{"formula": "4H-carborundum", "case": "substitutional Zn on the Si site, 4H polytype, 1×10²⁰ cm⁻³ neutral defects on hexagonal Si sites, 2 unpaired electrons each, orientational average", "xc": "r2SCAN + T-matrix and Boltzmann transport", "remark": "this method missed its lab check; leaves out scattering by the defect's spin or reorientation; rough, as its electronic state depends on the k-points", "lattice thermal conductivity at 300 K with defect scattering from the mass difference only [W/m·K]": 248, "lattice thermal conductivity κL at 300 K including only the force-constant perturbation of the defect [W/m·K]": 222}